DFT (r2SCAN) gives the (001) surface of TaP (space group I41md) a surface energy of 2.65 J/m2.